Within r²SCAN, Sc3ReO (C2/m) is found to have a width of the photon-energy interval showing hyperbolic behaviour of 0.00 eV, a C* (CIE L*C*h) of 1, a lightness in CIE L*a*b* colour space of 73, an a* of 0.00, a b* (yellowness/blueness) of -1 and a smallest principal value of ħω_p of 2.09 eV.
Within r2SCAN+rVV10, Hf2Sb3Te (Pnnm) is found to have a width of the photon-energy interval showing hyperbolic behaviour of 0.00 eV, a C* (CIE L*C*h) of 1, a lightness in CIE L*a*b* colour space of 76, an a* of 0.00, a b* (yellowness/blueness) of 1 and a smallest principal value of ħω_p of 1.76 eV.
Mo12NiSi3 (Pmmm) was studied in r²SCAN, where its width of the photon-energy interval showing hyperbolic behaviour equals 0.00 eV, its C* (CIE L*C*h) equals 1, its lightness in CIE L*a*b* colour space equals 82.4, its a* equals 0.00, its b* (yellowness/blueness) equals 1 and its smallest principal value of ħω_p equals 2.65 eV.
Within r²SCAN, CaLaGe3 (Cmcm) is found to have a width of the photon-energy interval showing hyperbolic behaviour of 0.00 eV, a C* (CIE L*C*h) of 2, a lightness in CIE L*a*b* colour space of 72.4, an a* of 2, a b* (yellowness/blueness) of -1 and a smallest principal value of ħω_p of 2.18 eV.
Within r²SCAN, La2Y2O (P4/mmm) is found to have a width of the photon-energy interval showing hyperbolic behaviour of 0.00 eV, a C* (CIE L*C*h) of 4, a lightness in CIE L*a*b* colour space of 82.7, an a* of -1, a b* (yellowness/blueness) of 4 and a smallest principal value of ħω_p of 3.73 eV.
ScTcSn4 (I4/mcm) was studied in r²SCAN, where its width of the photon-energy interval showing hyperbolic behaviour equals 0.00 eV, its C* (CIE L*C*h) equals 4, its lightness in CIE L*a*b* colour space equals 80, its a* equals -2, its b* (yellowness/blueness) equals 3 and its smallest principal value of ħω_p equals 2.06 eV.
Within r²SCAN, Ti3MoNi (R3m) is found to have a width of the photon-energy interval showing hyperbolic behaviour of 0.00 eV, a C* (CIE L*C*h) of 2, a lightness in CIE L*a*b* colour space of 82, an a* of 2, a b* (yellowness/blueness) of 2 and a smallest principal value of ħω_p of 2.23 eV.
pilsenite (Bi4Te3) (R-3m) was studied in r2SCAN+D4, where its width of the photon-energy interval showing hyperbolic behaviour equals 0.00 eV, its C* (CIE L*C*h) equals 4, its lightness in CIE L*a*b* colour space equals 87, its a* equals -3, its b* (yellowness/blueness) equals -3 and its solar absorptivity of a planar surface equals 36 %.
Ta4MoFe (P-3m1) was studied in r²SCAN, where its width of the photon-energy interval showing hyperbolic behaviour equals 0.00 eV, its C* (CIE L*C*h) equals 5, its lightness in CIE L*a*b* colour space equals 83, its a* equals 0.00, its b* (yellowness/blueness) equals 5 and its smallest principal value of ħω_p equals 3.40 eV.
Within r²SCAN, TiTaMo (C2/m) is found to have a width of the photon-energy interval showing hyperbolic behaviour of 0.00 eV, a C* (CIE L*C*h) of 3, a lightness in CIE L*a*b* colour space of 79, an a* of 2, a b* (yellowness/blueness) of 3 and a smallest principal value of ħω_p of 3.79 eV.
Fe8Ir (I4/mmm) was studied in r²SCAN, where its width of the photon-energy interval showing hyperbolic behaviour equals 0.00 eV, its C* (CIE L*C*h) equals 3, its lightness in CIE L*a*b* colour space equals 78, its a* equals 0.00, its b* (yellowness/blueness) equals 3 and its smallest principal value of ħω_p equals 5.14 eV.
Within r²SCAN, Hf8C3N2 (R-3m) is found to have a width of the photon-energy interval showing hyperbolic behaviour of 0.00 eV, a C* (CIE L*C*h) of 10, a lightness in CIE L*a*b* colour space of 76.2, an a* of -4, a b* (yellowness/blueness) of 9 and a smallest principal value of ħω_p of 3.01 eV.